At the SCAN level, tetragonal BeZnPb₂As₄ (No. 121) shows a calculated band gap of 0.00 eV.